Simulation summary

DFT-PBEsol predicts that BaYPd2Al4 (Amm2) (remark: without LO-TO splitting) has a top zone-centre optical mode of 332 cm^-1.
r2SCAN+rVV10 gives r-BN (+3% uniaxial strain along [11-20]) an E_strained − E_unstrained of 20.51 meV per atom and a uniaxial stress (tension positive) of 24.83 GPa.